Calculated properties

Compound & System & Method & Remark & Result \\
\hline
am-InGaZnO$_4$ & O atom (bonded to 1 In, 1 Ga and 2 Zn; 3.72 Å from the defect) at interstitial H (charge -1; as H on metal; nearest metals Ga at 1.6 Å, Ga at 2.6 Å, In at 2.7 Å, Zn at 2.9 Å and Ga at 3.0 Å) & HSE06 on r2SCAN geometries & such values missed their lab check; a learned potential made the glass; usually not the lowest form at this charge & C_Q (e²qQ/h) of ¹⁷O 1.42 MHz \\
a-InGaO (In:Ga = 1:5) & O atom (bonded to 1 In and 2 Ga; 3.97 Å from the defect) at an O vacancy holding one H (charge +1; as H on metal; the missing O was bonded to 3 Ga; nearest metals Ga at 2.0 Å, Ga at 2.2 Å, Ga at 2.7 Å, Ga at 3.0 Å and Ga at 3.3 Å) & r2SCAN meta-GGA & such values missed their lab check; a learned potential made the glass; includes a lasting rearrangement of the glass & C_Q (e²qQ/h) of ¹⁷O 5.72 MHz; η$_Q$ 0.73 \\
non-crystalline In–Ga–Zn oxide with [In]:[Ga]:[Zn] = 1:1:2 & O atom (bonded to 3 In and 1 Zn; 3.75 Å from the defect) at an O vacancy (charge 0; the missing O was bonded to 1 In and 2 Zn; nearest metals In at 1.8 Å, Zn at 1.8 Å, Zn at 2.2 Å, Zn at 2.8 Å and In at 3.4 Å) & LAK on r2SCAN geometries & such values missed their lab check; a learned potential made the glass & C_Q (e²qQ/h) of ¹⁷O -2.09 MHz \\
non-crystalline In–Ga–Zn oxide with [In]:[Ga]:[Zn] = 1:2:1 & O atom (bonded to 2 In and 1 Ga; 2.63 Å from the defect) at an O vacancy (charge +2; the missing O was bonded to 2 In and 1 Ga; nearest metals Ga at 2.0 Å, In at 2.0 Å, In at 2.9 Å, In at 3.4 Å and Ga at 3.5 Å) & r2SCAN meta-GGA & such values missed their lab check; a learned potential made the glass; includes a lasting rearrangement of the glass & C_Q (e²qQ/h) of ¹⁷O 5.81 MHz; η$_Q$ 0.10 \\
amorphous In-Ga oxide (In:Ga = 3:1) & O atom (bonded to 2 In and 1 Ga at 1.92 to 2.11 Å), defect-free, quenched sample 4 & LAK on r2SCAN geometries & such values missed their lab check; a learned potential made the glass & C_Q (e²qQ/h) of ¹⁷O 4.23 MHz \\
amorphous In-Ga-Zn oxide (In:Ga:Zn = 5:1:3) & O atom (bonded to 2 In and 1 Ga; to 2 In, 1 Ga and 1 Zn without the defect; 3.02 Å from the defect) at interstitial H (charge +1; as a hydroxyl; nearest metals Zn at 2.6 Å, In at 2.8 Å, Zn at 2.8 Å, In at 2.9 Å and Ga at 3.0 Å) & LAK on r2SCAN geometries & such values missed their lab check; a learned potential made the glass; includes a lasting rearrangement of the glass & C_Q (e²qQ/h) of ¹⁷O 2.94 MHz \\
a-InZnO (In:Zn = 1:1) & O atom (bonded to 4 Zn; to 1 In and 3 Zn without the defect; 2.19 Å from the defect) at interstitial H (charge -1; as a hydroxyl; nearest metals In at 2.6 Å, Zn at 2.6 Å, In at 2.6 Å, Zn at 2.7 Å and In at 2.9 Å) & HSE06 on r2SCAN geometries & such values missed their lab check; a learned potential made the glass; it may ionize in a larger cell; metals trap two of the electrons, and in HSE06 such forms are almost never as stable as charge +1 & C_Q (e²qQ/h) of ¹⁷O -1.14 MHz \\
non-crystalline In–Ga–Zn oxide with [In]:[Ga]:[Zn] = 3:1:1 & O atom (bonded to 2 In and 2 Zn at 2.01 to 2.25 Å), defect-free, quenched sample 4 & HSE06 on r2SCAN geometries & such values missed their lab check; a learned potential made the glass & C_Q (e²qQ/h) of ¹⁷O 4.14 MHz \\
a-InZnO (In:Zn = 1:5) & O atom (bonded to 1 In and 3 Zn; 3.17 Å from the defect) at interstitial H (charge -1; as H on metal; nearest metals Zn at 1.7 Å, Zn at 1.7 Å, In at 2.7 Å, In at 3.0 Å and Zn at 3.0 Å) & LAK on r2SCAN geometries & such values missed their lab check; a learned potential made the glass; usually not the lowest form at this charge & C_Q (e²qQ/h) of ¹⁷O -0.47 MHz \\
amorphous In-Ga-Zn oxide (In:Ga:Zn = 2:1:1) & O atom (bonded to 2 In and 1 Zn; to 3 In and 1 Zn without the defect; 3.07 Å from the defect) at an O vacancy holding two H (charge 0; as two H on metals; the missing O was bonded to 4 In; nearest metals In at 1.9 Å, In at 2.4 Å, In at 2.6 Å, In at 3.5 Å and In at 3.6 Å) & r2SCAN meta-GGA & such values missed their lab check; a learned potential made the glass; includes a lasting rearrangement of the glass; the sign means little, as η is near 1 & C_Q (e²qQ/h) of ¹⁷O -2.78 MHz; η$_Q$ 0.94 \\
non-crystalline In–Ga–Zn oxide with [In]:[Ga]:[Zn] = 2:2:1 & O atom (bonded to 1 In, 1 Ga and 2 Zn at 1.87 to 2.27 Å), defect-free, quenched sample 6 & r2SCAN with semicore states & such values missed their lab check; a learned potential made the glass & C_Q (e²qQ/h) of ¹⁷O -3.64 MHz \\
non-crystalline In–Ga–Zn oxide with [In]:[Ga]:[Zn] = 2:1:2 & O atom (bonded to 2 In and 2 Zn; 2.90 Å from the defect) at an O vacancy (charge +2; the missing O was bonded to 2 In and 1 Zn; nearest metals In at 2.3 Å, In at 2.4 Å, Zn at 2.8 Å, In at 2.8 Å and In at 3.1 Å) & HSE06 on r2SCAN geometries & such values missed their lab check; a learned potential made the glass & C_Q (e²qQ/h) of ¹⁷O 3.49 MHz \\